Simulation summary

[r2SCAN+DMFT at 600 K] AlCrF6 (Fm-3m): mean lasting moment of the Cr atoms by DMFT = 2.93 μB